Calculated properties

Calculations on a surface Ru atom (bonded to H and 9 Ru, and to 2 B of the adsorbate; level with the adsorbate-free surface's top heavy atom) beside reacted B2H6 (split into B2H5 (on Ru) and H (on Ru)) on adsorbate-free Ru (0001) facet (areal coverage of 0.99 per square nanometer) with r2SCAN on r2SCAN+rVV10 geometries (remark: other products may be lower) yield a Bader effective charge of ruthenium in the ground state of -0.01 e and a Bader charge of Ru with the core hole (hole charge included) of -0.33 e.
With r2SCAN on r2SCAN+rVV10 geometries, we obtain for a surface Ru atom (bonded to 6 Al and 4 Ru, and to Cl of the adsorbate; 0.1 Å above the adsorbate-free surface's top heavy atom; one of 2 alike) beside intact adsorbed SiHCl3 on bare, unpassivated (110) RuAl (areal coverage of 1.00 per square nanometer) (remark: at best metastable, as a reacted form is lower) a Bader effective charge of ruthenium in the ground state of -1.65 e and a Bader charge of Ru with the core hole (hole charge included) of -1.48 e.